{"formula": "amorphous HfO2 surface with an OH density of 6.7 nm⁻²", "case": "reaction O-H* + MoO2Cl2 → O-MoO2Cl* + HCl at a full inhibitor layer of 3-hexyne (bound by hexyne + H* → C6H11*; 2.5 per nm²), less one molecule per cell,, 1.19 nm² supercell", "xc": "r2SCAN+rVV10", "remark": "not checked against measurements; one patch of a glass that a learned potential made", "reaction energy with the products still adsorbed, referenced to the separated reactants [eV]": -1.11, "energy of the separated products relative to the separated reactants [eV]": -0.56}